Relaxed structures from a DFT study of these cases:
- a layer of atomic F on the Si-terminated PtSi(011) surface; axes b < a < c, 5.1 F atoms/nm²
- subsurface interstitial F under the Si-terminated PtSi(011) surface; axes b < a < c
- inward diffusion of F at the Si-terminated PtSi(011) surface; axes b < a < c
- outward diffusion of F at the Si-terminated PtSi(011) surface; axes b < a < c
- the transition state for diffusion of F into the Si-terminated PtSi(011) surface; axes b < a < c

They can include metastable forms, forms that only their symmetry keeps from distorting, and reference structures, such as a clean host or a free molecule. Many lattices were held, and may come from another functional. Learned potentials proposed many of the starting structures, and made any amorphous part.

A slab (4 F, 32 Pt and 32 Si atoms), relaxed in rev-vdW-DF2 with the first 20 atoms held:
68
Lattice="8.9815 0 0 -1.863 8.7861 0 0 0 24.9" pbc="T T F"
Si 0.197 2.176 5.5
Si 5.962 3.749 5.5
Si 3.756 6.569 5.5
Si 0.54 8.143 5.5
Pt 2.426 1.629 6.359
Pt 6.959 1.682 6.359
Pt 5.985 6.022 6.359
Pt 1.537 6.075 6.359
Pt -0.69 4.241 6.709
Pt 3.758 4.189 6.709
Pt -1.664 8.582 6.709
Pt 2.869 8.634 6.709
Si 4.755 2.121 7.567
Si 1.539 3.695 7.567
Si -0.667 6.514 7.567
Si 5.098 8.088 7.567
Si 1.659 0.991 8.597
Si 7.425 2.565 8.597
Si 5.218 5.384 8.597
Si 2.002 6.958 8.597
Pt 3.863 0.465 9.509
Pt 8.396 0.518 9.508
Pt 2.974 4.911 9.508
Pt 7.422 4.858 9.51
Pt 5.193 3.041 9.803
Pt 0.73 3.074 9.805
Pt -0.229 7.434 9.803
Pt 4.29 7.467 9.805
Si 6.17 0.955 10.646
Si 2.973 2.551 10.648
Si 0.748 5.348 10.647
Si 6.532 6.944 10.648
Si -0.118 1.416 11.726
Si 6.64 4.214 11.727
Si 3.441 5.809 11.726
Si 1.218 8.607 11.727
Pt -0.116 3.686 12.635
Pt 4.418 3.741 12.633
Pt -1.004 8.134 12.633
Pt 3.443 8.079 12.634
Pt 2.171 1.889 12.854
Pt 6.651 1.876 12.851
Pt 1.229 6.269 12.852
Pt 5.73 6.282 12.854
Si 4.427 1.427 13.697
Si 2.149 4.158 13.697
Si -0.995 5.821 13.697
Si 5.708 8.551 13.697
Si 1.218 0.329 14.924
Si 7.98 3.133 14.925
Si 4.777 4.723 14.924
Si 2.557 7.526 14.925
Pt 5.688 2.581 15.676
Pt 1.282 2.686 15.677
Pt 0.266 6.974 15.677
Pt 4.84 7.079 15.678
Pt 3.472 0.832 15.795
Pt 7.956 0.823 15.794
Pt 2.534 5.216 15.794
Pt 7.032 5.225 15.795
Si 5.726 0.316 16.718
Si 3.506 3.119 16.718
Si 0.303 4.708 16.718
Si 7.065 7.512 16.718
F 5.523 0.103 18.305
F 3.677 3.363 18.304
F 0.1 4.492 18.304
F 7.234 7.758 18.304

A slab (4 F, 32 Pt and 32 Si atoms), relaxed in rev-vdW-DF2 with the first 20 atoms held:
68
Lattice="8.9815 0 0 -1.863 8.7861 0 0 0 24.9" pbc="T T F"
Si 0.197 2.176 5.5
Si 5.962 3.749 5.5
Si 3.756 6.569 5.5
Si 0.54 8.143 5.5
Pt 2.426 1.629 6.359
Pt 6.959 1.682 6.359
Pt 5.985 6.022 6.359
Pt 1.537 6.075 6.359
Pt -0.69 4.241 6.709
Pt 3.758 4.189 6.709
Pt -1.664 8.582 6.709
Pt 2.869 8.634 6.709
Si 4.755 2.121 7.567
Si 1.539 3.695 7.567
Si -0.667 6.514 7.567
Si 5.098 8.088 7.567
Si 1.659 0.991 8.597
Si 7.425 2.565 8.597
Si 5.218 5.384 8.597
Si 2.002 6.958 8.597
Pt 8.409 0.539 9.526
Pt 2.963 4.925 9.513
Pt 7.44 4.868 9.508
Pt 3.857 0.463 9.593
Pt 5.213 3.044 9.713
Pt 0.732 3.095 9.832
Pt -0.207 7.45 9.787
Pt 4.273 7.476 9.82
Si 6.558 6.994 10.543
Si 6.157 0.972 10.636
Si 2.945 2.522 10.641
Si 0.733 5.357 10.667
Si 6.559 4.256 11.733
Si -0.157 1.475 11.765
Si 3.431 5.846 11.773
Si 1.23 8.622 11.826
Pt 4.211 3.59 12.341
Pt 5.75 6.438 12.627
Pt -1.017 8.189 12.677
Pt 6.574 1.92 12.813
Pt -0.186 3.727 12.776
Pt 1.166 6.276 12.832
Pt 3.413 8.103 12.83
Pt 2.104 1.864 12.927
Si 5.676 8.615 13.736
Si 2.132 4.182 13.759
Si -1.083 5.89 13.772
Si 4.422 1.558 13.852
F 4.958 4.826 14.226
Si 1.222 0.379 14.943
Si 7.936 3.177 15.047
Si 2.636 7.582 15.103
Pt 1.262 2.72 15.689
Pt 0.303 7.045 15.663
Pt 7.964 0.826 15.839
Pt 3.459 0.883 15.92
Pt 5.768 2.537 15.881
Si 4.805 4.727 15.928
Pt 2.504 5.299 15.892
Pt 7.109 5.318 16.038
Pt 4.85 7.134 16.116
Si 0.356 4.741 16.788
Si 7.175 7.634 16.794
Si 5.714 0.391 16.93
Si 3.333 3.067 17.059
F 0.253 4.565 18.394
F -1.53 7.936 18.359
F 5.513 0.278 18.53

A slab (4 F, 32 Pt and 32 Si atoms), relaxed in rev-vdW-DF2 with the first 20 atoms held:
68
Lattice="8.9815 0 0 -1.863 8.7861 0 0 0 24.9" pbc="T T F"
Si 0.197 2.176 5.5
Si 5.962 3.749 5.5
Si 3.756 6.569 5.5
Si 0.54 8.143 5.5
Pt 2.426 1.629 6.359
Pt 6.959 1.682 6.359
Pt 5.985 6.022 6.359
Pt 1.537 6.075 6.359
Pt -0.69 4.241 6.709
Pt 3.758 4.189 6.709
Pt -1.664 8.582 6.709
Pt 2.869 8.634 6.709
Si 4.755 2.121 7.567
Si 1.539 3.695 7.567
Si -0.667 6.514 7.567
Si 5.098 8.088 7.567
Si 1.659 0.991 8.597
Si 7.425 2.565 8.597
Si 5.218 5.384 8.597
Si 2.002 6.958 8.597
Pt 8.399 0.531 9.505
Pt 2.971 4.928 9.508
Pt 7.421 4.873 9.525
Pt 3.865 0.452 9.559
Pt 5.224 3.04 9.694
Pt 0.736 3.094 9.816
Pt -0.223 7.434 9.801
Pt 4.291 7.471 9.847
Si 6.147 0.964 10.647
Si 2.974 2.543 10.608
Si 6.545 6.974 10.633
Si 0.749 5.361 10.682
Si -0.182 1.469 11.736
Si 6.58 4.289 11.758
Si 3.427 5.851 11.772
Si 1.246 8.642 11.798
Pt 4.331 3.638 12.33
Pt -0.184 3.764 12.613
Pt -1.008 8.21 12.613
Pt 2.138 1.93 12.837
Pt 6.571 1.907 12.828
Pt 5.697 6.383 12.769
Pt 1.195 6.288 12.9
Pt 3.372 8.085 12.881
Si 2.181 4.229 13.73
Si -1.07 5.928 13.706
Si 5.663 8.608 13.744
Si 4.39 1.575 13.813
F 3.68 4.907 14.542
Si 1.206 0.455 14.855
Si 7.818 3.332 14.899
Si 2.509 7.683 15.21
Pt 1.136 2.869 15.406
Pt 5.644 2.814 15.731
Pt 0.235 7.121 15.682
Pt 7.95 1.01 15.756
Pt 6.939 5.422 15.814
Pt 3.407 1.099 15.929
Pt 4.81 7.374 15.985
Si 4.603 4.96 16.158
Si 0.377 4.809 16.717
Si 7.109 7.739 16.733
Si 5.695 0.665 16.834
Pt 2.521 5.784 16.893
Si 2.841 3.295 17.054
F -0.245 4.358 18.156
F -1.671 7.993 18.315
F 5.596 0.601 18.446

A slab (4 F, 32 Pt and 32 Si atoms), relaxed in rev-vdW-DF2 with the first 20 atoms held:
68
Lattice="8.9815 0 0 -1.863 8.7861 0 0 0 24.9" pbc="T T F"
Si 0.197 2.176 5.5
Si 5.962 3.749 5.5
Si 3.756 6.569 5.5
Si 0.54 8.143 5.5
Pt 2.426 1.629 6.359
Pt 6.959 1.682 6.359
Pt 5.985 6.022 6.359
Pt 1.537 6.075 6.359
Pt -0.69 4.241 6.709
Pt 3.758 4.189 6.709
Pt -1.664 8.582 6.709
Pt 2.869 8.634 6.709
Si 4.755 2.121 7.567
Si 1.539 3.695 7.567
Si -0.667 6.514 7.567
Si 5.098 8.088 7.567
Si 1.659 0.991 8.597
Si 7.425 2.565 8.597
Si 5.218 5.384 8.597
Si 2.002 6.958 8.597
Pt 3.849 0.439 9.544
Pt 8.385 0.509 9.525
Pt 7.411 4.868 9.502
Pt 2.971 4.925 9.586
Pt 0.742 3.056 9.716
Pt 5.181 3.054 9.808
Pt -0.251 7.435 9.827
Pt 4.282 7.449 9.801
Si 6.126 0.93 10.565
Si 2.958 2.546 10.635
Si 0.763 5.385 10.635
Si 6.524 6.957 10.673
Si -0.182 1.489 11.748
Si 6.629 4.201 11.759
Si 3.436 5.829 11.808
Si 1.157 8.631 11.783
Pt 0 3.92 12.342
Pt 6.504 1.811 12.668
Pt 4.406 3.749 12.693
Pt 2.115 1.94 12.817
Pt 5.714 6.338 12.839
Pt 3.367 8.087 12.751
Pt -1.064 8.198 12.774
Pt 1.234 6.342 12.931
Si -1.033 5.811 13.728
Si 4.362 1.485 13.824
Si 2.099 4.15 13.769
Si 5.615 8.604 13.784
F 8.097 2.874 14.262
Si 4.702 4.537 15.026
Si 2.475 7.418 14.985
Si 1.121 0.306 15.091
Pt 0.196 6.907 15.732
Pt 4.751 6.931 15.677
Pt 3.391 0.747 15.877
Si 7.895 2.977 15.936
Pt 2.461 5.097 15.91
Pt 6.921 5.154 15.854
Pt 7.834 0.618 16.067
Pt 5.59 2.45 16.081
Pt 1.248 2.5 16.18
Si 5.571 0.076 16.803
Si 6.995 7.353 16.821
Si 0.291 4.78 16.915
Si 3.435 3.071 16.973
F 7.151 7.473 18.425
F 3.461 8.556 18.372
F 0.071 4.753 18.516

A slab (4 F, 32 Pt and 32 Si atoms), relaxed in rev-vdW-DF2 with the first 20 atoms held:
68
Lattice="8.9815 0 0 -1.863 8.7861 0 0 0 24.9" pbc="T T F"
Si 0.197 2.176 5.5
Si 5.962 3.749 5.5
Si 3.756 6.569 5.5
Si 0.54 8.143 5.5
Pt 2.426 1.629 6.359
Pt 6.959 1.682 6.359
Pt 5.985 6.022 6.359
Pt 1.537 6.075 6.359
Pt -0.69 4.241 6.709
Pt 3.758 4.189 6.709
Pt -1.664 8.582 6.709
Pt 2.869 8.634 6.709
Si 4.755 2.121 7.567
Si 1.539 3.695 7.567
Si -0.667 6.514 7.567
Si 5.098 8.088 7.567
Si 1.659 0.991 8.597
Si 7.425 2.565 8.597
Si 5.218 5.384 8.597
Si 2.002 6.958 8.597
Pt 7.437 4.86 9.539
Pt 3.796 0.376 9.574
Pt 8.434 0.541 9.648
Pt 2.908 4.918 9.614
Pt 5.136 3.157 9.73
Pt 4.253 7.354 9.71
Pt 0.771 3.076 9.783
Pt -0.272 7.409 9.834
Si 6.089 0.944 10.007
Si 2.999 2.545 10.695
Si 0.725 5.359 10.702
Si 6.498 6.965 10.698
F 5.938 1.013 11.635
Si 6.653 4.219 11.79
Si 3.475 5.859 11.84
Si -0.088 1.476 11.891
Si 1.309 8.596 11.901
Pt -0.023 3.815 12.627
Pt 4.475 3.766 12.777
Pt -0.953 8.191 12.775
Pt 2.237 1.934 12.905
Pt 1.222 6.256 12.911
Pt 5.74 6.34 12.901
Pt 3.359 7.973 13.175
Pt 6.901 2.159 13.362
Si 2.193 4.184 13.827
Si -1.004 5.857 13.765
Si 5.675 8.606 13.839
Si 4.545 1.5 13.942
Si 1.241 0.354 15.042
Si 4.789 4.698 15.077
Si 7.993 3.169 15.161
Si 2.536 7.543 15.327
Pt 1.284 2.702 15.75
Pt 0.261 6.999 15.836
Pt 4.865 7.073 15.83
Pt 7.044 5.256 15.887
Pt 7.982 0.824 15.978
Pt 3.452 0.901 16.006
Pt 5.701 2.626 16.046
Pt 2.544 5.217 15.978
Si 0.311 4.736 16.84
Si 5.766 0.339 16.927
Si 7.062 7.53 16.871
Si 3.507 3.19 16.975
F 0.118 4.49 18.425
F 5.55 0.062 18.505
F 7.214 7.705 18.47

A slab (4 F, 32 Pt and 32 Si atoms), relaxed in rev-vdW-DF2 with the first 20 atoms held:
68
Lattice="8.9815 0 0 -1.863 8.7861 0 0 0 24.9" pbc="T T F"
Si 0.197 2.176 5.5
Si 5.962 3.749 5.5
Si 3.756 6.569 5.5
Si 0.54 8.143 5.5
Pt 2.426 1.629 6.359
Pt 6.959 1.682 6.359
Pt 5.985 6.022 6.359
Pt 1.537 6.075 6.359
Pt -0.69 4.241 6.709
Pt 3.758 4.189 6.709
Pt -1.664 8.582 6.709
Pt 2.869 8.634 6.709
Si 4.755 2.121 7.567
Si 1.539 3.695 7.567
Si -0.667 6.514 7.567
Si 5.098 8.088 7.567
Si 1.659 0.991 8.597
Si 7.425 2.565 8.597
Si 5.218 5.384 8.597
Si 2.002 6.958 8.597
Pt 3.978 0.715 9.278
Pt 8.393 0.513 9.568
Pt 7.413 4.842 9.559
Pt 2.971 4.936 9.647
Pt -0.32 7.397 9.66
Pt 4.293 7.46 9.749
Pt 0.737 3.101 9.782
Pt 5.239 3.122 9.869
Si 6.161 0.953 10.642
Si 2.972 2.527 10.635
Si 0.696 5.365 10.715
Si 6.511 6.948 10.707
F 1.63 8.209 11.108
Si -0.12 1.275 11.819
Si 6.632 4.145 11.781
Si 3.416 5.818 11.888
Pt -0.155 3.551 12.714
Pt 4.404 3.697 12.73
Si 1.242 8.438 12.688
Pt 2.145 1.833 12.807
Pt 6.597 1.765 12.88
Pt 5.708 6.221 12.888
Pt 1.129 6.036 13.047
Pt -1.07 8.021 12.976
Pt 3.431 7.847 13.356
Si -1.098 5.645 13.804
Si 4.426 1.454 13.937
Si 2.15 4.008 13.852
Si 5.691 8.522 13.879
Si 7.928 2.937 14.994
Si 4.711 4.546 15.06
Si 1.177 0.13 15.259
Si 2.502 7.355 15.521
Pt 1.234 2.498 15.721
Pt 4.855 6.889 15.841
Pt 5.682 2.44 15.87
Pt 6.981 5.028 15.907
Pt 0.213 6.758 15.944
Pt 7.921 0.689 16.042
Pt 2.473 5.009 16.01
Pt 3.407 0.748 16.055
Si 0.229 4.449 16.829
Si 5.718 0.207 16.947
Si 6.99 7.302 16.912
Si 3.488 3.021 17.007
F 0.022 4.165 18.407
F 5.571 0.024 18.546
F 7.102 7.46 18.516

A slab (4 F, 32 Pt and 32 Si atoms), relaxed in rev-vdW-DF2 with the first 20 atoms held:
68
Lattice="8.9815 0 0 -1.863 8.7861 0 0 0 24.9" pbc="T T F"
Si 0.197 2.176 5.5
Si 5.962 3.749 5.5
Si 3.756 6.569 5.5
Si 0.54 8.143 5.5
Pt 2.426 1.629 6.359
Pt 6.959 1.682 6.359
Pt 5.985 6.022 6.359
Pt 1.537 6.075 6.359
Pt -0.69 4.241 6.709
Pt 3.758 4.189 6.709
Pt -1.664 8.582 6.709
Pt 2.869 8.634 6.709
Si 4.755 2.121 7.567
Si 1.539 3.695 7.567
Si -0.667 6.514 7.567
Si 5.098 8.088 7.567
Si 1.659 0.991 8.597
Si 7.425 2.565 8.597
Si 5.218 5.384 8.597
Si 2.002 6.958 8.597
Pt 8.436 0.463 9.332
Pt 3.791 0.443 9.469
Pt 7.406 4.858 9.575
Pt 2.978 4.953 9.586
Pt 5.178 3.04 9.828
Pt 0.748 3.1 9.816
Pt -0.245 7.413 9.821
Pt 4.298 7.47 9.811
Si 5.939 0.884 10.614
Si 2.998 2.629 10.742
Si 0.752 5.384 10.735
Si 6.533 7.011 10.681
F 7.308 1.571 11.489
Si 0.167 1.683 11.695
Si 3.457 5.9 11.795
Si 1.179 8.702 11.757
Si 6.701 4.348 11.884
Pt 3.445 8.244 12.606
Pt 4.485 3.91 12.748
Pt -1.059 8.357 12.667
Pt -0.022 3.893 12.756
Pt 1.254 6.424 12.937
Pt 5.77 6.485 12.919
Pt 2.268 2.036 13.029
Si 4.53 1.51 13.739
Pt 6.699 2.379 13.655
Si -0.976 6.038 13.809
Si 5.611 8.78 13.826
Si 2.228 4.327 13.852
Si 1.25 0.561 14.991
Si 2.591 7.721 14.994
Si 4.842 4.886 15.063
Si 8.038 3.389 15.288
Pt 1.331 2.894 15.833
Pt 0.305 7.229 15.768
Pt 4.866 7.29 15.756
Pt 3.555 1.079 15.86
Pt 2.582 5.437 15.948
Pt 7.082 5.482 15.947
Pt 7.996 1.015 15.952
Pt 5.719 2.895 16.245
Si 5.754 0.523 16.878
Si 3.519 3.388 16.925
Si 0.381 5.012 16.88
Si 7.11 7.774 16.861
F 5.46 0.089 18.408
F 0.208 4.788 18.469
F 7.299 7.921 18.459

A slab (4 F, 32 Pt and 32 Si atoms), relaxed in rev-vdW-DF2 with the first 20 atoms held:
68
Lattice="8.9815 0 0 -1.863 8.7861 0 0 0 24.9" pbc="T T F"
Si 0.197 2.176 5.5
Si 5.962 3.749 5.5
Si 3.756 6.569 5.5
Si 0.54 8.143 5.5
Pt 2.426 1.629 6.359
Pt 6.959 1.682 6.359
Pt 5.985 6.022 6.359
Pt 1.537 6.075 6.359
Pt -0.69 4.241 6.709
Pt 3.758 4.189 6.709
Pt -1.664 8.582 6.709
Pt 2.869 8.634 6.709
Si 4.755 2.121 7.567
Si 1.539 3.695 7.567
Si -0.667 6.514 7.567
Si 5.098 8.088 7.567
Si 1.659 0.991 8.597
Si 7.425 2.565 8.597
Si 5.218 5.384 8.597
Si 2.002 6.958 8.597
Pt 3.877 0.481 9.487
Pt 2.973 4.932 9.478
Pt 7.418 4.868 9.504
Pt 8.397 0.506 9.591
Pt 0.719 3.105 9.762
Pt 5.195 3.054 9.782
Pt -0.199 7.398 9.814
Pt 4.303 7.485 9.824
Si 2.963 2.55 10.636
Si 6.135 0.959 10.729
Si 0.752 5.336 10.698
Si 6.555 6.948 10.738
Si 0.101 1.446 11.657
Si 6.627 4.212 11.705
Si 3.374 5.81 11.693
Si 1.282 8.586 11.694
Pt 4.245 3.783 12.533
Pt -0.137 3.624 12.634
Pt -0.728 7.922 12.642
Pt 3.377 7.99 12.741
Pt 2.188 1.82 12.846
F 8.078 0.496 12.898
Pt 6.362 2.142 12.854
Pt 5.704 6.154 12.911
Pt 1.278 6.072 12.967
Si 4.383 1.322 13.775
Si 2.143 4.034 13.798
Si -1.027 5.759 13.756
Si 5.341 8.171 14.067
Si 1.184 0.136 14.943
Si 7.901 2.98 14.885
Si 4.734 4.584 14.934
Si 2.512 7.363 15.052
Pt 1.217 2.507 15.645
Pt 5.653 2.449 15.725
Pt 6.983 5.077 15.843
Pt 0.234 6.806 15.793
Pt 3.41 0.694 15.866
Pt 7.912 0.667 15.878
Pt 2.507 5.053 15.92
Pt 4.753 6.894 16.034
Si 0.247 4.506 16.74
Si 3.465 2.998 16.802
Si 7.064 7.348 16.838
Si 5.656 0.237 16.853
F 0.037 4.243 18.322
F 7.291 7.663 18.408
F 5.43 0.134 18.451

A slab (4 F, 32 Pt and 32 Si atoms), relaxed in rev-vdW-DF2 with the first 20 atoms held:
68
Lattice="8.9815 0 0 -1.863 8.7861 0 0 0 24.9" pbc="T T F"
Si 0.197 2.176 5.5
Si 5.962 3.749 5.5
Si 3.756 6.569 5.5
Si 0.54 8.143 5.5
Pt 2.426 1.629 6.359
Pt 6.959 1.682 6.359
Pt 5.985 6.022 6.359
Pt 1.537 6.075 6.359
Pt -0.69 4.241 6.709
Pt 3.758 4.189 6.709
Pt -1.664 8.582 6.709
Pt 2.869 8.634 6.709
Si 4.755 2.121 7.567
Si 1.539 3.695 7.567
Si -0.667 6.514 7.567
Si 5.098 8.088 7.567
Si 1.659 0.991 8.597
Si 7.425 2.565 8.597
Si 5.218 5.384 8.597
Si 2.002 6.958 8.597
Pt 3.853 0.457 9.509
Pt 2.968 4.924 9.531
Pt 7.416 4.863 9.478
Pt 8.4 0.529 9.551
Pt 0.749 3.057 9.733
Pt 5.189 3.035 9.802
Pt -0.231 7.435 9.814
Pt 4.295 7.474 9.799
Si 6.157 0.956 10.649
Si 0.735 5.347 10.644
Si 6.537 6.957 10.647
Si 2.965 2.545 10.665
Si 6.617 4.254 11.725
Si 1.146 8.631 11.744
Si -0.144 1.447 11.799
Si 3.389 5.835 11.756
Pt -0.108 3.809 12.4
Pt 4.404 3.76 12.601
Pt 3.377 8.132 12.615
Pt -1.067 8.105 12.684
Pt 6.626 1.924 12.79
Pt 5.672 6.318 12.798
Pt 2.129 1.917 12.886
Pt 1.177 6.299 12.894
Si 4.412 1.486 13.724
Si 2.141 4.193 13.668
Si 5.639 8.603 13.694
Si -1.086 5.693 13.755
Si 2.36 7.574 14.862
Si 1.063 0.404 14.962
F 0.195 3.288 15.038
Si 4.673 4.636 14.989
Pt 4.649 7.084 15.538
Pt 5.686 2.552 15.623
Pt 0.091 6.945 15.611
Pt 3.252 0.98 15.724
Pt 6.844 5.141 15.844
Pt 2.514 5.204 15.776
Pt 7.835 0.707 15.874
Si 7.996 3.061 16.194
Si 5.491 0.313 16.618
Si 2.36 2.999 16.647
Si 6.881 7.41 16.653
Si 0.738 5.446 17.41
Pt 0.467 3.224 17.992
F 5.287 0.125 18.215
F 6.989 7.534 18.267
F 0.79 6.287 18.794

A slab (4 F, 32 Pt and 32 Si atoms), relaxed in rev-vdW-DF2 with the first 20 atoms held:
68
Lattice="8.9815 0 0 -1.863 8.7861 0 0 0 24.9" pbc="T T F"
Si 0.197 2.176 5.5
Si 5.962 3.749 5.5
Si 3.756 6.569 5.5
Si 0.54 8.143 5.5
Pt 2.426 1.629 6.359
Pt 6.959 1.682 6.359
Pt 5.985 6.022 6.359
Pt 1.537 6.075 6.359
Pt -0.69 4.241 6.709
Pt 3.758 4.189 6.709
Pt -1.664 8.582 6.709
Pt 2.869 8.634 6.709
Si 4.755 2.121 7.567
Si 1.539 3.695 7.567
Si -0.667 6.514 7.567
Si 5.098 8.088 7.567
Si 1.659 0.991 8.597
Si 7.425 2.565 8.597
Si 5.218 5.384 8.597
Si 2.002 6.958 8.597
Pt 3.857 0.453 9.496
Pt 8.404 0.526 9.491
Pt 7.429 4.847 9.544
Pt 2.96 4.913 9.489
Pt 5.178 3.039 9.781
Pt 0.737 3.075 9.847
Pt -0.231 7.441 9.786
Pt 4.293 7.453 9.799
Si 6.162 0.952 10.567
Si 6.545 6.951 10.63
Si 2.968 2.545 10.685
Si 0.735 5.351 10.653
Si -0.128 1.445 11.736
Si 3.394 5.823 11.725
Si 1.17 8.63 11.719
Si 6.687 4.243 11.785
Pt 3.427 8.141 12.542
Pt 4.394 3.762 12.575
Pt -1.059 8.122 12.633
Pt 6.601 1.902 12.705
Pt 1.194 6.308 12.821
Pt 5.709 6.308 12.811
Pt 2.122 1.852 12.93
Pt -0.156 3.632 12.915
Si 5.672 8.601 13.624
Si 4.43 1.499 13.662
Si 2.089 4.141 13.674
Si -1.002 5.807 13.782
Si 2.448 7.749 14.806
Si 1.138 0.523 14.948
Si 4.748 4.815 14.856
Si 8.094 3.25 15.312
Pt 2.576 5.429 15.528
Pt 0.167 7.08 15.614
Pt 4.723 7.242 15.588
Pt 7.868 0.903 15.67
Pt 3.35 1.055 15.704
Pt 5.629 2.7 15.669
Pt 6.864 5.282 15.77
F 0.261 3.46 16.497
Si 5.609 0.446 16.629
Si 3.179 3.279 16.567
Si 6.962 7.562 16.595
Si 1.381 5.797 17.562
F 5.404 0.249 18.223
F 7.047 7.817 18.192
Pt 2.572 4.138 18.561
F 1.05 6.841 18.761

A slab (4 F, 32 Pt and 32 Si atoms), relaxed in rev-vdW-DF2 with the first 20 atoms held:
68
Lattice="8.9815 0 0 -1.863 8.7861 0 0 0 24.9" pbc="T T F"
Si 0.197 2.176 5.5
Si 5.962 3.749 5.5
Si 3.756 6.569 5.5
Si 0.54 8.143 5.5
Pt 2.426 1.629 6.359
Pt 6.959 1.682 6.359
Pt 5.985 6.022 6.359
Pt 1.537 6.075 6.359
Pt -0.69 4.241 6.709
Pt 3.758 4.189 6.709
Pt -1.664 8.582 6.709
Pt 2.869 8.634 6.709
Si 4.755 2.121 7.567
Si 1.539 3.695 7.567
Si -0.667 6.514 7.567
Si 5.098 8.088 7.567
Si 1.659 0.991 8.597
Si 7.425 2.565 8.597
Si 5.218 5.384 8.597
Si 2.002 6.958 8.597
Pt 3.848 0.438 9.546
Pt 8.384 0.505 9.513
Pt 7.411 4.867 9.499
Pt 2.971 4.924 9.589
Pt 0.741 3.056 9.719
Pt 5.178 3.054 9.809
Pt -0.25 7.434 9.827
Pt 4.28 7.445 9.803
Si 6.125 0.926 10.554
Si 2.957 2.547 10.642
Si 0.767 5.386 10.642
Si 6.524 6.955 10.671
Si -0.182 1.495 11.734
Si 6.63 4.201 11.755
Si 3.435 5.824 11.814
Si 1.16 8.629 11.784
Pt 0.004 3.925 12.348
Pt 6.506 1.804 12.651
Pt 4.409 3.752 12.708
Pt 3.368 8.086 12.749
Pt -1.061 8.193 12.746
Pt 2.11 1.939 12.826
Pt 5.715 6.338 12.84
Pt 1.242 6.336 12.944
Si -1.029 5.822 13.727
Si 4.366 1.491 13.816
Si 2.084 4.133 13.806
Si 5.62 8.604 13.776
F 8.015 2.904 14.238
Si 4.721 4.549 15.036
Si 2.488 7.442 14.985
Si 1.13 0.323 15.056
Pt 0.205 6.938 15.728
Pt 4.765 6.95 15.678
Pt 3.408 0.765 15.875
Si 7.905 3 15.925
Pt 2.487 5.139 15.918
Pt 6.936 5.181 15.863
Pt 7.844 0.643 16.047
Pt 1.279 2.548 16.056
Pt 5.601 2.47 16.117
Si 5.585 0.095 16.808
Si 7.009 7.386 16.816
Si 0.309 4.802 16.891
Si 3.436 3.093 16.977
F 7.161 7.519 18.42
F 3.474 8.562 18.374
F 0.108 4.723 18.494

A slab (4 F, 32 Pt and 32 Si atoms), relaxed in rev-vdW-DF2 with the first 20 atoms held:
68
Lattice="8.9815 0 0 -1.863 8.7861 0 0 0 24.9" pbc="T T F"
Si 0.197 2.176 5.5
Si 5.962 3.749 5.5
Si 3.756 6.569 5.5
Si 0.54 8.143 5.5
Pt 2.426 1.629 6.359
Pt 6.959 1.682 6.359
Pt 5.985 6.022 6.359
Pt 1.537 6.075 6.359
Pt -0.69 4.241 6.709
Pt 3.758 4.189 6.709
Pt -1.664 8.582 6.709
Pt 2.869 8.634 6.709
Si 4.755 2.121 7.567
Si 1.539 3.695 7.567
Si -0.667 6.514 7.567
Si 5.098 8.088 7.567
Si 1.659 0.991 8.597
Si 7.425 2.565 8.597
Si 5.218 5.384 8.597
Si 2.002 6.958 8.597
Pt 3.86 0.463 9.487
Pt 8.404 0.524 9.5
Pt 7.427 4.849 9.504
Pt 2.969 4.91 9.492
Pt 5.187 3.04 9.791
Pt 0.735 3.068 9.837
Pt -0.226 7.435 9.807
Pt 4.296 7.465 9.801
Si 6.17 0.957 10.615
Si 0.741 5.341 10.629
Si 6.545 6.953 10.627
Si 2.972 2.546 10.675
Si -0.121 1.427 11.743
Si 6.663 4.239 11.742
Si 3.389 5.821 11.721
Si 1.187 8.654 11.719
Pt 4.39 3.768 12.572
Pt 3.429 8.117 12.565
Pt -0.103 3.676 12.745
Pt -1.03 8.144 12.676
Pt 6.619 1.911 12.787
Pt 1.186 6.321 12.785
Pt 5.711 6.304 12.797
Pt 2.163 1.896 12.924
Si 4.428 1.463 13.697
Si 2.106 4.198 13.719
Si -1.013 5.812 13.737
Si 5.685 8.589 13.663
Si 2.509 7.604 14.841
Si 4.769 4.769 14.868
Si 1.212 0.525 14.956
Si 7.984 3.154 14.999
Pt 5.645 2.619 15.635
Pt 0.221 7.02 15.58
Pt 4.816 7.175 15.579
Pt 7.959 0.901 15.726
Pt 2.574 5.25 15.717
Pt 3.424 0.931 15.775
Pt 6.955 5.187 15.753
Si 7.047 7.506 16.597
Si 5.693 0.361 16.656
Si 3.307 3.143 16.659
Si 1.059 5.675 17.599
F -0.126 4.696 18.118
F 7.128 7.708 18.2
F 5.525 0.16 18.252
Pt 3.116 4.665 18.333
F 1.128 6.86 18.71
